Computed values

Compound	Case	Functional	Remark	Magnitude of the energy change of the defect from one domain to the other [eV]
(Y_Hf, V_O) defect pair at the 180° domain wall parallel to (100) in the polar orthorhombic Pca2₁ phase of Hf0.5Zr0.5O2	opposite tetragonal pattern in the two domains, no polar-layer offset, cation species alternating plane by plane along [001], defect complex of charge +1 at fractional coordinates (0, 0, 0) and (-0.25, -0.25, 0.25) of the nonpolar parent phase, 3-fold oxygen site, one complex per 51 Å² of wall	r2SCAN+rVV10	not checked against measurements; uncorrected for its images' field, which can attract the wall	0.007
a vacancy of O at the 180° domain wall on (010) in polar orthorhombic (Pca21) Hf0.5Zr0.5O2	with the tetragonal pattern kept and the polar layers in register, cations ordered in planes that alternate along c, charge +1, defect at (0.25, 0.75, 0.25) of the non-polar parent's cell, 3-fold O site, one defect per 53 Å² of wall	r2SCAN+rVV10	not checked against measurements; uncorrected for its images' field, which can attract the wall	0.043
(Y_Hf, V_O) defect pair at the 180° domain wall parallel to (010) in the polar orthorhombic Pca2₁ phase of HfO2	unreversed tetragonal mode, in-register polar layers, q = +1, pair at nonpolar parent positions (0, 0, 0) and (0.25, -0.25, -0.25), O site (CN = 3), ADW = 53 Å² per pair	r2SCAN+rVV10	not checked against measurements; uncorrected for its images' field, which can attract the wall; the defect changes its form as the wall passes	0.111